Simulation summary

| Crystal | Method | Remark | Result |
|---|---|---|---|
| SiO2 (10-10) [P3221] covered by Pr2O3 (01-11) [P-3m1] | r2SCAN+rVV10 with HSE06 band edges | 4f levels left out | band offset VBM(film) − VBM(substrate) 1.44 eV; band offset CBM(film) − CBM(substrate) -1.23 eV |
| I41/amd Sn(101) on Fm-3m ZrB12(110) | r2SCAN+rVV10 | - | work of separation per unit area 1.90 J/m^2; shortest distance across the interface 2.30 Å; contact potential -0.488 eV |